## PtSe [P42/mmc]
r²SCAN+rVV10 results
volume: 21.4 Å³/atom

## Fe4O5 [#63]
r²SCAN+U results
energy of formation: -1.54 eV/atom

## Cu2HfO3 [#15]
r²SCAN results
density: 7.55 g/cm³
energy above competing phases: 186 meV/atom
cohesive energy: 5.75 eV/atom

## cubic silicon nitride, compare: structure
PBEsol against the same structure relaxed again results
energy in PBEsol above the lower structure in its try's report: 78 meV per atom

## Cu4O6Si [#122]
r²SCAN+U results
net moment: 0.00 μB/atom

## BH3HgTe [#144]
r²SCAN+rVV10 results
volume: 17.3 Å³/atom

## Fe6Ir7Ga [R-3]
r²SCAN results
density: 15.43 g/cm³
energy above competing phases: 0 meV/atom
cohesive energy: 6.01 eV/atom
states at Fermi level: 0.26 per eV per atom

## H6IrMn2 [#166]
r²SCAN results
density: 7.14 g/cm³
energy above competing phases: 29 meV/atom
cohesive energy: 3.17 eV/atom
states at Fermi level: 0.28 per eV per atom

## Ca3GaLaSb4 [#71]
r²SCAN results
energy of formation: -1.06 eV/atom

## CuMn2O12P3 [#2]
HSE results
net moment: 0.00 μB/atom

## Al2InMn [#129]
r²SCAN results
remark: the magnetic order is undecided
largest atomic moment: 3.27 μB
magnetisation: 0.04 T
size of the spin polarisation at Fermi level: 0.00 %
lead of parallel spins over the best other order: -25 meV per magnetic atom

## CGaMn2 [#194], double counting: fixed, bands: pbesol, kelvin: 600
PBEsol+DMFT at 600 K with a fixed double counting results
magnetic ions' share of the states at the poorer edge of the gap by DMFT, taken as 0 if there is no gap or a wide band sets it: 0.00 %

## BaMo2O12Ra4Th [#2]
HSE results
calculated band gap: 1.51 eV

## FeAsO4 [I41md]
r²SCAN+U results
shear modulus: 105 GPa
Young's modulus: 269 GPa

## CaAuSb [P63/mmc], start: HSE06
G0W0@HSE06 with spin-orbit coupling results
margin of the class by G0W0: 0.96 eV
inversion energy by G0W0 (negative if inverted): -0.96 eV
lasting inversion energy by G0W0: 0.00 eV

## Ga2O5Sn2 [#60]
PET-MAD, harmonic, on a structure that the potential relaxed and DFT didn't results
lowest optical phonon at Γ (negative if imaginary) by a learned potential: 8 cm⁻¹
highest phonon at Γ without the LO shift by a learned potential: 668 cm⁻¹
lowest phonon among the waves that double the cell (negative if imaginary) by a learned potential: 6 cm⁻¹
most imaginary phonon (negative, or 0 if there is none) by a learned potential: 0 cm⁻¹
top of the phonon spectrum by a learned potential: 683 cm⁻¹
mean phonon frequency by a learned potential: 324 cm⁻¹

## Ba2LuO5 [#2]
r²SCAN results
volume: 17.0 Å³/atom

## cadmium orthosilicate [#139]
r²SCAN results
net moment: 0.00 μB/atom

## CrTeBr [I41md]
r²SCAN+rVV10 fit to orders results
magnon bandwidth by the fit to orders: 135 meV
Curie-Weiss temperature by the fit to orders: 443 K
mean-field Curie temperature by the fit to orders: 443 K

## Cd2La [#191]
r²SCAN results
energy of formation: -0.42 eV/atom

## nickel orthotellurate [#146]
r²SCAN+U results
shear modulus: 86 GPa
Young's modulus: 224 GPa

## CNb3 [#139]
r²SCAN results
energy of formation: -0.25 eV/atom

## rubidium ferrite [#167]
r²SCAN+U results
density: 4.22 g/cm³

## Fe2SbSnTaV [#115]
r²SCAN results
bulk modulus: 113 GPa

## LaNiO2 [#12]
r²SCAN+U results
bulk modulus: 105 GPa

## ZnBe2N2 [R-3m]
r²SCAN results
shear modulus: 50 GPa
Young's modulus: 136 GPa

## cesium perchlorate [#85]
r²SCAN results
bulk modulus: 17 GPa
measured: CsClO4 (Pnma): bulk modulus = 15 GPa

## CaTi2O4 [Cmcm]
HSE results
calculated least direct gap: 2.02 eV
density: 4.33 g/cm³
energy above competing phases: -43 meV/atom

## Cu4Mn2NiPd [#123]
r²SCAN results
shear modulus: 63 GPa
Young's modulus: 165 GPa

## MoNi2Si2 [#61]
r²SCAN results
net moment: 0.00 μB/atom

## cobalt(III) oxide [#167]
HSE results
calculated band gap: 3.64 eV
measured: Co2O3 (phase not stated): band gap = 1.8 eV (approximate value)

## Hf2MnN5Ta [#1]
r²SCAN results
largest atomic moment: 3.71 μB
magnetisation: 0.00 T
lead of parallel spins over the best other order: -168 meV per magnetic atom